Calculated properties

We ran r2SCAN meta-GGA on an O atom (bonded to 2 In and 2 Ga; to 1 In and 2 Ga without the defect; 3.04 Å from the defect) at an O vacancy holding two H (charge +2; as one H on metal and a hydroxyl; the missing O was bonded to 2 Ga and 2 Zn; nearest metals Ga at 1.8 Å, Ga at 1.9 Å, Zn at 2.6 Å, Zn at 3.4 Å and Zn at 3.6 Å) in InGaZnO$_4$ in a low-density amorphous state at 5.24 g/cm³ (remark: not checked against measurements; a learned potential made the glass; includes a lasting rearrangement of the glass; without the cell's charged background, about 0.2 eV higher per unit of positive charge; with the core hole its sign may differ) and found that its initial-state O 1s core-level shift (CLS) from the mean O binding energy in the defect-free film is 0.40 eV and its O 1s binding energy shift without final-state effects, relative to the same atom in the absence of the defect is 0.21 eV.